DFT results

We ran transition-state theory on HSE06-D3(BJ)//r2SCAN+rVV10 on the reaction O-H* + HfCl4 → O-HfCl3* + HCl on α-cristobalite SiO2(101) surface with a single-silanol density of 4.9 nm⁻² (A = 1.63 nm², P = 10 Pa) (remark: r2SCAN+rVV10 missed its lab check on sticking probabilities; a higher saddle may lie on the way) and found that its lg(r_net / s⁻¹) per site, competing pathways excluded, T = 150 °C is 4.2, its lg(r_net / s⁻¹) per site, competing pathways excluded, T = 250 °C is 4.1, its lg(r_net / s⁻¹) per site, competing pathways excluded, T = 350 °C is 4.1 and its lg(r_net / s⁻¹) per site, competing pathways excluded, T = 450 °C is 4.0. When O_i in a-In-Ga-Zn-O (In:Ga:Zn = 2:3:1) (Fermi energy at the conduction band edge, ½O2 reference, site relaxing to an O–O peroxide dimer in the 0 charge state, with Ga at 1.89 Å and In at 2.37 Å on one end, Ga at 1.94 Å and In at 2.20 Å on the other) is calculated with HISS (remark: a learned potential made the glass; not checked against measurements, and a related check on crystals missed; one site in one model), the defect formation energy, q = 0 is 0.95 eV and the defect formation energy, q = -2 is -1.43 eV. We ran ωB97X-D3(BJ) on gaseous ZnCl2(OMe2)⁺ (doublet, cation of: dichloro(dimethyl ether)zinc) and found that its Zn–Cl distance (center to ligand) is 2.196 angstrom, its R_Zn–O is 1.891 angstrom, its θ(Cl–Zn–Cl) is 77 °, its smallest Cl–Zn–O valence angle is 141 ° and its largest ∠Cl–Zn–O is 142 °. We ran r2SCAN+rVV10 on the reaction H2S → SH* + H* (dissociative adsorption) on ruthenium (0001) surface with a quarter monolayer of oxygen adsorbed at hcp sites in a (2×2) pattern (A = 1.01 nm² per surface cell) and found that its zero-point energy correction to the activation energy from the adsorbed state is -0.11 eV, its zero-point energy correction to the transition-state energy relative to the separated reactants is -0.02 eV, its ΔZPE_ads before reaction is 0.10 eV and its ΔZPE of reaction (separated reactants → product) is 0.10 eV. We ran transition-state theory with Eckart tunneling on PBE0-D3(BJ)//ωB97X-D3(BJ) on the gas-phase ligand exchange MoCl5 + SiH2I2 → MoCl4I + SiH2ClI (remark: not checked against measurements) and found that its log10 of the bimolecular rate constant in cm³/(molecule·s) at 100 °C (high-pressure limit) is -23.2, its log10 of the bimolecular rate constant in cm³/(molecule·s) at 200 °C (high-pressure limit) is -21.7, its log10 of the bimolecular rate constant in cm³/(molecule·s) at 300 °C (high-pressure limit) is -20.6 and its log10 of the bimolecular rate constant in cm³/(molecule·s) at 400 °C (high-pressure limit) is -19.9. When the gas-phase reaction Ru(C6H6) + Si(OH)4 → RuH(OSi(OH)3)(C6H6) (second reactant: a molecular model of a silanol, in a model with no Si-H; surface modeled: silica) is calculated with transition-state theory with Eckart tunneling on ωB97M-V//ωB97X-D3(BJ) (ωB97X-V for some structures) (remark: not checked against measurements; another of the model's groups binds in the highest saddle, which may lie too low; needs a change of spin, so may be far slower; overstated, as the saddle lies below the reactants), the log10 of the high-pressure-limit rate constant (cm³ molecule⁻¹ s⁻¹) for the singlet pathway at 100 °C is -13.4, the log10 of the high-pressure-limit rate constant (cm³ molecule⁻¹ s⁻¹) for the singlet pathway at 200 °C is -13.9, the log10 of the high-pressure-limit rate constant (cm³ molecule⁻¹ s⁻¹) for the singlet pathway at 300 °C is -14.2 and the log10 of the high-pressure-limit rate constant (cm³ molecule⁻¹ s⁻¹) for the singlet pathway at 400 °C is -14.3. When the (31-41) TB in TiB2 (AlB2 structure) is calculated with LDA + Landauer transport (remark: the same calculation in r2SCAN missed its lab check on pure metals' clean boundaries; its magnetic state is unsure), the spin-up RA product is 7.48 fΩ m² and the specific resistance of the spin-down channel is 7.48 fΩ m². When monoclinic (P21/c) HfO2 with Y on 6.25% of the cation sites and compensating vacancies on 1.56% of the O sites (clamped to the polar phase's (001) plane at +2% biaxial strain, in its own lowest orientation, one quasi-random Hf30Y2O63 cell) is calculated with r2SCAN+rVV10 (remark: not checked against measurements), the shortest axis of the pseudocubic unit cell is 5.133 angstrom, the intermediate-length cell edge in the pseudocubic setting is 5.135 angstrom and the maximum pseudocubic lattice parameter is 5.350 angstrom. When WAlB (space group Cmcm) is calculated with r2SCAN + spin-orbit coupling (remark: not checked against measurements), the G/A (ballistic) across (001) is 0.278 ×10¹⁵ S/m², the G/A (ballistic) across (100) is 0.394 ×10¹⁵ S/m², the G/A (ballistic) across (010) is 0.173 ×10¹⁵ S/m², the G/A (ballistic) across (110) is 0.386 ×10¹⁵ S/m², the G/A (ballistic) across (101) is 0.341 ×10¹⁵ S/m² and the G/A (ballistic) across (011) is 0.274 ×10¹⁵ S/m². We ran DD-r2SCAN on the As–H complex (As(Ga)–H(i)) in gallium arsenide GaAs (charge-state-specific ground-state geometry) and found that its relaxation volume at charge +1, Fermi level at the top of the valence band is 12.4 Å³, its relaxation volume for q = +1, E_F at the CBM is 30.6 Å³, its gradient of formation energy against tensile biaxial strain, (001) plane, charge +1, p-type limit (E_F at VBM) is -67 meV/%, its minimum ∂E_form/∂ε over orientations, uniaxial tension along [110] with lateral relaxation, charge state +1, Fermi level at E_v is -59 meV/% and its upper limit over orientations of the formation energy vs. tensile strain slope, uniaxial stress along [110], charge +1, Fermi energy at the valence band edge is -6 meV/%. When the gas-phase dissociative electron attachment e⁻ + SnMe2(OMe) → SnMe2 + OCH3⁻ is calculated with CCSD(T)//ωB97X-D3(BJ) (remark: not checked against measurements), the thermodynamic energy threshold E_thr at 0 K is 0.75 eV. When the reaction 3 MoCl4(g) + SiCl4(g) + 8 H2(g) → Mo3Si(s) + 16 HCl(g) is calculated with CCSD(T) with measured sublimation enthalpies and rev-vdW-DF2's formation energy of the solid, the reaction enthalpy at 298 K is -0.29 eV. We ran r2SCAN with a full core hole on an O atom (neighbours In at 2.14 Å (which has 6 O), In at 2.17 Å (6 O), In at 2.20 Å (6 O)) in amorphous indium gallium zinc oxide with an atomic ratio of In:Ga:Zn = 10:1:1 (pristine, quenched model 1, 1 eV broadening, energies calibrated against the measured ZnO peak) (remark: such values missed their lab check; a learned potential made the glass) and found that its rising-edge energy at 0.25 Mb in the O K-edge absorption spectrum is 531.53 eV, its center of gravity of the O K-edge absorption from 528 to 548 eV is 537.88 eV, its O K-edge XAS peak position (1st of 3 peaks) is 533.2 eV, its energy position of oxygen K-edge XANES peak 2 of 3 is 537.5 eV and its photon energy at the 3rd of 3 O K-edge absorption maxima is 546.0 eV. When Ru on W's site in free-standing monolayer 2H-WSe2 is calculated with dielectric-dependent range-separated hybrid r2SCAN (remark: such values missed their lab check), the trap level E_t − E_v (+/0) is 0.95 eV, the trap depth E_c − E_t (+/0) is 1.63 eV, the (+1/0) charge transition level relative to the vacuum level is -4.82 eV, the trap level E_t − E_v (0/-) is 2.09 eV, the trap depth E_c − E_t (0/-) is 0.49 eV and the (0/-1) charge transition level relative to the vacuum level is -3.68 eV. We ran r²SCAN on the (21-33) TB in WC-type MoP (remark: not checked against measurements) and found that its W_sep is 2.75 J m-2. When an ordered monolayer of the phosphonic acid C6H6F9O3P (R-PO(OH)2 → RPO3H* + ½ H2, R = 1H,1H,2H,2H-perfluorohexyl) on bare W(110) (2.36 molecules per nm², 1 per cell) is calculated with BEEF-vdW on rev-vdW-DF2 geometries (remark: this kind of calculation missed its lab check; such changes were mostly too negative), the work function shift relative to the uncoated surface is -1.60 eV. When TiO2:Al,Ta (rutile, 1 Al_Ti + 1 Ta_Ti in 8 f.u.) (lowest-energy configuration found, (110) film coherently strained to IrO2, space group Cm, ideal rutile axes with a ≤ b, single domain at 0 K and constant strain) is calculated with GGA-PBEsol (remark: the same calculation in r2SCAN+rVV10 missed its lab check; for one orientation of the dopants; the cell is polar, so this may be a frozen ferroelectric's response; undoped rutile TiO2 comes out much too soft), the lowest principal static dielectric constant is 71.6, the median eigenvalue of the static permittivity tensor ε_s is 199 and the static dielectric constant ε_s (largest principal component) is 300. We ran DD-RSH-CAM on the Mg interstitial in monoclinic As2Te3 (remark: a lower state may be missing; the guest may have taken a host atom's site; spin-orbit coupling matters here, and is left out; this method missed its lab check) and found that its trap level E_t − E_v (2+/0) is 0.60 eV and its trap depth E_c − E_t (2+/0) is 0.01 eV. We ran r2SCAN + spin-orbit coupling on the titanium nitride TiN (remark: not checked against measurements) and found that its ρ₀λ product (constant mean free path approximation) is 6.00 ×10⁻¹⁶ Ω m². We ran ωB97X-D3(BJ) on gaseous ZnEt(NEtMe)⁺ (doublet, cation of: ethyl(ethylmethylamido)zinc) and found that its stockholder (Hirshfeld) charge on Zn is 0.60 e, its Hirshfeld (stockholder) charge of the coordinated ethyl group is -0.07 e, its NMeEt ligand charge (Hirshfeld) is 0.47 e, its integrated spin density on the Zn atom (Hirshfeld partitioning) is 0.04, its Hirshfeld ρ_spin(C₂H₅) is -0.01 and its Hirshfeld spin population of the ethylmethylamido group is 0.96. We ran r2SCAN+rVV10 on a top In atom (originally bonded to 6 F) carrying 1 Br (the surface has 1 F fewer) on InF3(01-12) (1.17 nm² cell) and found that its Bader atomic charge of In is 2.13 e, its Δz of the In atom (positive outward) is 0.07 angstrom, its shortest In–surface bond length is 2.07 angstrom and its number of surface bonds retained by the In atom is 5. We ran transition-state theory on HSE06-D3(BJ)//r2SCAN+rVV10 on the reaction O-H* + Hf(MeCp)2Me2 → O-Hf(MeCp)2Me* + CH4 (Hf(MeCp)2Me2 = dimethylbis(methylcyclopentadienyl)hafnium) at a full inhibitor layer of (dimethylamino)trimethylsilane (bound by SiMe3(NMe2) + H* → SiC3H9* + C2H7N; 2.5 per nm²) on a-HfO2 (6.7 OH/nm²) (A = 1.19 nm², P = 10 Pa) (remark: not checked against measurements; a surface atom is drawn up, over an unknown barrier; an unconfirmed saddle; one patch of a glass that a learned potential made; with estimated vibrations) and found that its Arrhenius activation energy of the reaction from the adsorbed state at 250 °C is 2.42 eV, its lg(k/s⁻¹) for the reaction starting from the adsorbed state, 250 °C is -12.0, its decadic logarithm of the reverse reaction rate constant, k in s⁻¹, at 250 °C is -15.9 and its log10 of the reactive uptake coefficient at 250 °C is -22.9. We ran rev-vdW-DF2 on the reaction Rh(EtCp)(cod)* + O* → Rh(cod)* + cyclo[C(CH2CH3)(O)CHCHCHCH]* on Rh(211) (cod: 1,5-cyclooctadiene) (remark: this method puts whole depositions too far uphill) and found that its ΔE_r (each adsorbed species calculated separately) is -0.72 eV. We ran r²SCAN on wurtzite GaN with Ca on 25% of the cation sites and Zr on 25% of the cation sites (stress-free, one quasi-random Ga24Ca12Zr12N48 cell) (remark: not checked against measurements) and found that its lattice constant a is 3.471 angstrom and its lattice parameter c is 5.304 angstrom. When an O atom (neighbours Zn at 2.02 Å (which has 4 O), Zn at 2.04 Å (4 O), Zn at 2.05 Å (4 O), In at 2.20 Å (5 O); 2.07 Å from the defect) at an O vacancy (charge +2; the missing O was bonded to 1 In and 3 Zn; nearest metals Zn at 1.9 Å, In at 2.6 Å, Zn at 2.7 Å, Zn at 2.7 Å and Zn at 3.1 Å) in amorphous In-Zn oxide (In:Zn = 1:3) is calculated with r2SCAN ΔSCF (remark: not checked against measurements; a learned potential made the glass; without the cell's charged background, about 0.2 eV higher per unit of positive charge), the core-electron binding energy shift ΔCEBE of O 1s from the O mean in the defect-free film is 0.57 eV. When gaseous In(allyl)Me (name: (allyl)(methyl)indium) is calculated with r2SCAN-D4//ωB97X-D3(BJ) (remark: not checked against measurements; a structure keeps a stray imaginary mode), the EA_ad is 1.59 eV and the vertical electron detachment energy of the anion is 1.96 eV. When a single Cu adatom on the Cu_0.75Pt_0.25 surface alloy on Cu(100) (alloyed in the top layer only) is calculated with r2SCAN+rVV10 (remark: this method missed its lab check on metal adatoms; the added element's arrangement is assumed), the E_ads (vs. isolated atom, negative = bound) is -3.516 eV. We ran r2SCAN+rVV10 on vacancy-compensated antipolar Pbca-ZrO2 (12.5 cation% La, 6.25 cation% Ce, 3.12% of O sites vacant) (zero external stress, random alloy modelled by one Zr26La4Ce2O62 SQS) (remark: not checked against measurements; the antipolar phase is strongly distorted) and found that its shortest axis of the pseudocubic unit cell is 5.168 angstrom, its intermediate-length cell edge in the pseudocubic setting is 5.195 angstrom and its maximum pseudocubic lattice parameter is 5.287 angstrom. We ran r2SCAN + T-matrix and Boltzmann transport on Zn on Ga's site in β-Ga2O3 (space group C2/m) (tetrahedral Ga site, charge -1, no free-carrier scattering, 1e20 defects/cm³) (remark: this method missed its lab check on dopants that give free carriers) and found that its average phonon-defect relaxation rate 1/τ at 1.5 THz, mass mismatch only is 0.0017 ns⁻¹, its average phonon-defect relaxation rate 1/τ at 2 THz, mass mismatch only is 0.0065 ns⁻¹, its average phonon-defect relaxation rate 1/τ at 3 THz, mass mismatch only is 0.043 ns⁻¹, its average phonon-defect relaxation rate 1/τ at 4 THz, mass mismatch only is 0.31 ns⁻¹ and its average phonon-defect relaxation rate 1/τ at 6 THz, mass mismatch only is 0.47 ns⁻¹. We ran LAK on r2SCAN geometries on an O atom (bonded to 2 In and 2 Zn; 3.31 Å from the defect) at interstitial H (charge +1; as a hydroxyl; nearest metals Zn at 2.3 Å, Zn at 2.4 Å, Zn at 2.8 Å, In at 2.9 Å and Zn at 2.9 Å) in amorphous In-Ga-Zn oxide (In:Ga:Zn = 4:2:3) (remark: such values missed their lab check; a learned potential made the glass) and found that its C_Q(¹⁷O) is 2.17 MHz. We ran GGA-PBEsol on the [1-10] asymmetric tilt Σ3 (55-7)/(-1-13) GB of Si (diamond structure) (remark: not checked against measurements; a lower structure may exist; the boundary was relaxed in a higher electronic state) and found that its grain boundary energy is 0.565 J m-2. When an O atom (neighbours Ga at 1.95 Å (which has 4 O), Zn at 2.08 Å (4 O), In at 2.12 Å (6 O), In at 2.27 Å (6 O); 2.77 Å from the defect) at an O vacancy holding two H (charge 0; as two H on metals; the missing O was bonded to 2 In, 1 Ga and 1 Zn; nearest metals Zn at 1.9 Å, In at 2.2 Å, Ga at 2.3 Å, In at 2.6 Å and Zn at 3.1 Å) in amorphous indium gallium zinc oxide with an atomic ratio of In:Ga:Zn = 2:1:2 is calculated with r²SCAN (remark: not checked against measurements; a learned potential made the glass; includes a lasting rearrangement of the glass; with the core hole its sign may differ), the O 1s BE shift (initial state only) vs. mean O BE of the defect-free film is 0.18 eV and the O 1s binding energy shift without final-state effects, relative to the same atom in the absence of the defect is 0.43 eV.